Calculated properties

Compound & Space group & Case & experimental value & Theory & Remark & Mean electron mass [electron masses] \\
\hline
C$_{4}$H$_{12}$F$_{4}$O$_{2}$Se$_{2}$Sn$_{2}$ & P$\bar{1}$ & +2.4% strain along [100], no Poisson relaxation & - & r2SCAN+D3(BJ) & doubtful & 1.86 \\
double perovskite Ba$_{2}$YSbO$_{6}$ & - & - & - & mBJ & - & 0.53 \\
C$_{8}$H$_{7}$BrSe$_{2}$ & P$\bar{1}$ & - & - & TASK & - & 2.98 \\
alpha-quartz germania & - & uniaxial strain ∥ [1$\bar{1}$00]: +0.75% & - & PBEsol & - & 0.40 \\
Pb4SSeTe2 & Imma & - & - & PBEsol & - & 0.12 \\
LiAgGa$_{2}$Se$_{4}$ & I$\bar{4}$ & - & - & r2SCAN+D3(BJ) & - & 0.18 \\
Ba2SnTe3 & C2/c & +1.5% biaxial strain in the (001) plane & - & AM05 & - & 0.33 \\
yttrium oxybromide & R$\bar{3}$m & using the YOCl cell parameters & - & r2SCAN+rVV10 & - & 1.22 \\
C4H5N3O2 & P1 & -1% uniaxial strain along [010] & - & SOGGA & doubtful & 2.84 \\
caesium dichlorobromide & P6$_{3}$/mmc & (0001) plane strained biaxially by +3% & - & PBEsol & - & 1.97 \\
Y2SiCrO8 & I-4 & - & - & r²SCAN & - & 3.37 \\
Au$_{5}$ScS$_{4}$ & P$\bar{1}$ & - & - & r²SCAN & - & 0.33 \\
H$_{6}$SeSBr$_{2}$ & R3m & (0001) plane strained biaxially by -1% & - & r2SCAN+D3(BJ) & doubtful: it relaxed to a cell whose proportions differ from the given one's by over 8% & 0.56 \\
Mg2Al2Se5 & P-3m1 & at 3 GPa & - & PBEsol+D3(BJ) & doubtful & 0.18 \\
Na2ZnBr2I2 & P1 & - & - & PBEsol & - & 0.34 \\
Ti$_{4}$Co$_{3}$IrP$_{4}$ & P$\bar{4}$3m & - & - & r²SCAN & - & 2.08 \\
TeSO$_{4}$ & C2/c & at 8 GPa & - & HSE06+D3 & doubtful & 1.01 \\
ZrHf$_{3}$Se$_{8}$ & R$\bar{3}$m & - & - & N12 & - & 0.38 \\
CoTeCl & P2$_{1}$/m & - & - & LDA & - & 0.57 \\
Ga$_{2}$Al$_{4}$P$_{3}$As$_{3}$ & P3m1 & - & - & r²SCAN & - & 0.30 \\
Zr4IrRh3As4 & P-43m & - & - & vdW-DF-cx & - & 0.51 \\
GeSi5 & P2/c & +2% biaxial strain in the (001) plane & - & GFN1-xTB (tight binding) & doubtful: the gap is so narrow that the bands may be inverted & 0.31 \\
chalcopyrite AGSe & - & +2.25% [110]/[001] shear strain & - & HSE06 & - & 0.12 \\
orthorhombic tridymite (silicon dioxide) & C222$_{1}$ & +2% strain along [100], no Poisson relaxation & SiO2 (amorphous): electron mass 0.5 m_e (film, tunnelling effective mass, thermally grown thin oxide, Fowler-Nordheim tunnelling) & MS-B86bl & - & 0.57 \\